Calculated properties

Q: What does r2SCAN+D3(BJ) give for orthorhombic oxygen difluoride [Pnma] (pressurized to 6 GPa) (remark: doubtful)?
A: The harmonic mean of the directional hole effective masses is 3.433 mₑ.